## amorphous SiO2 with a surface OH density of 4.1 nm⁻², etch step (*O)3Si(OH) + HCOOH(g) → (*O)2Si(OCHO)(OH) + *OH (HCOOH breaking the Si-O back bond), reacting Si initially has O nearest neighbors at 1.59, 1.62, 1.64 and 1.65 Å and loses its bond to the one at 1.62 Å, 1.45 nm² cell
r2SCAN+rVV10 results
remark: one patch of a glass that a learned potential made; one site of one small amorphous model; the saddle may be that of another motion; the surface is metastable, as it has a lower form; so low a frequency is only rough
lower bound on the transition state's imaginary frequency: 124 cm-1